With r2SCAN with HSE06 band edges, we obtain for Y-site Ba (BaY) in Al3YN4 (Cm) (ordered alloy, chemical potentials referenced to the elemental phases) (remark: not checked against measurements) a formation energy with the Fermi level at midgap of 5.67 eV and a stable charge state q at midgap EF of -1 e.
Calculations on Sb-site Ge (GeSb) in ordered AlSb0.5As0.5 (P-4m2) (ordered alloy, chemical potentials referenced to the elemental phases) with r2SCAN+rVV10 with HSE06 band edges (remark: not checked against measurements) yield a formation energy with the Fermi level at midgap of 0.83 eV and a stable charge state q at midgap EF of -1 e.
With r2SCAN+rVV10 with HSE06 band edges, we obtain for interstitial Ru in rock-salt PbSe (Fm-3m) (in the growth that favours it most, with chemical potentials relative to the elements of 0 eV for Ru) (remark: a lower state may be missing; not checked against measurements) a formation energy with the Fermi level at midgap of 2.87 eV.
With rev-vdW-DF2 with HSE06 band edges, we obtain for Ga-site Na (NaGa) in ordered Ga0.875Al0.125As (F-43m) (ordered alloy, 24g site with 4-fold As coordination, mean distance 2.46 Å, atoms exchanged with the pure elemental phases) (remark: a lower state may be missing; not checked against measurements) a formation energy with the Fermi level at midgap of 2.10 eV and a stable charge state q at midgap EF of -2 e.
Calculations on Ir on Mg's site in Mg3CdTe4 (P-43m) (an ordered alloy, with the pure elements as reservoirs) with rev-vdW-DF2 with HSE06 band edges (remark: not checked against measurements) yield a formation energy with the Fermi level at midgap of 4.39 eV and a stable charge state q at midgap EF of 0.00 e.
Calculations on Al-site Cd (CdAl) in ordered In0.5Al0.5P (P-4m2) (each chemical potential set to the energy per atom of the pure element) with HSE06 hybrid DFT (remark: not checked against measurements) yield a formation energy with the Fermi level at midgap of 1.32 eV, a stable charge state q at midgap EF of -1 e, a formation energy E_f of the defect with charge 0 for a Fermi level at the top of the valence band of 2.25 eV and a formation energy E_f of the defect with charge -1 for a Fermi level at the top of the valence band of 2.45 eV.
With rev-vdW-DF2 with HSE06 band edges, we obtain for Ag in an interstitial position (Ag_i) in Bi3SbTe6 (R-3m) (ordered alloy, chemical potentials referenced to the elemental phases) (remark: a lower state may be missing; not checked against measurements) a formation energy with the Fermi level at midgap of 0.42 eV and a stable charge state q at midgap EF of 1 e.
Calculations on Hf-site Gd (GdHf) in hafnium silicate (HfSiO4) (I4_1/amd) (each chemical potential set to the energy per atom of the pure element) with HSE06 hybrid DFT (remark: a lower state may be missing; a hybrid suits this metal reservoir poorly; the guest's 4f shell is frozen; not checked against measurements) yield a formation energy with the Fermi level at midgap of 0.74 eV, a stable charge state q at midgap EF of -1 e, a formation energy E_f of the defect with charge +1 for a Fermi level at the top of the valence band of 3.67 eV and a formation energy E_f of the defect with charge -1 for a Fermi level at the top of the valence band of 4.36 eV.
With HSE06 hybrid DFT, we obtain for Pd on Sb's site in orthorhombic Sb2Se3 (Pnma) (on the 4c site with 5 Se neighbours at a mean 2.84 Å, with the pure elements as reservoirs) (remark: a hybrid suits this metal reservoir poorly; not checked against measurements) a formation energy with the Fermi level at midgap of 0.34 eV, a stable charge state q at midgap EF of -1 e, a formation energy E_f of the defect with charge +1 for a Fermi level at the top of the valence band of 0.29 eV, a formation energy E_f of the defect with charge 0 for a Fermi level at the top of the valence band of 0.49 eV, a formation energy E_f of the defect with charge -1 for a Fermi level at the top of the valence band of 1.06 eV and a formation energy E_f of the defect with charge -3 for a Fermi level at the top of the valence band of 3.32 eV.
Calculations on Si-site Mo (MoSi) in silicon carbodiimide nitride (Si2CN4) (Aea2) (each chemical potential set to the energy per atom of the pure element) with rev-vdW-DF2 with HSE06 band edges (remark: not checked against measurements) yield a formation energy with the Fermi level at midgap of 4.31 eV and a stable charge state q at midgap EF of 0.00 e.
Calculations on Pt on Pb's site in galena (PbS) (Fm-3m) (with the pure elements as reservoirs) with HSE06 hybrid DFT (remark: a hybrid suits this metal reservoir poorly; not checked against measurements) yield a formation energy with the Fermi level at midgap of 1.52 eV, a stable charge state q at midgap EF of -2 e, a formation energy E_f of the defect with charge +2 for a Fermi level at the top of the valence band of 1.43 eV, a formation energy E_f of the defect with charge 0 for a Fermi level at the top of the valence band of 1.54 eV and a formation energy E_f of the defect with charge -2 for a Fermi level at the top of the valence band of 2.32 eV.
Calculations on Ga-site Fe (FeGa) in luzonite Ga0.75Al0.25As (P-43m) (ordered alloy, chemical potentials referenced to the elemental phases) with r2SCAN with HSE06 band edges (remark: not checked against measurements) yield a formation energy with the Fermi level at midgap of 1.56 eV and a stable charge state q at midgap EF of -1 e.